Simulation summary

HSE06 on r²SCAN+rVV10 geometries predicts that the (010) 180° domain wall in orthorhombic Pca21 ZrO₂ (with the tetragonal pattern reversed and the polar layers shifted by half a cell, at +1% biaxial strain across the polar axis) (remark: not checked against measurements) has a wall energy of 245.6 mJ/m² and a barrier for the whole wall to move one step (with oxygen staying in its cation tetrahedron) of 311.9 mJ/m².

HSE06 on r²SCAN+rVV10 geometries predicts that the (010) 180° domain wall in orthorhombic Pca21 HfO₂ (with the tetragonal pattern reversed and the polar layers shifted by half a cell, strained across the polar axis by +1.5% along a and 0% along b) (remark: not checked against measurements) has a wall energy of 435 mJ/m² and a barrier for the whole wall to move one step (with oxygen staying in its cation tetrahedron) of 215.0 mJ/m².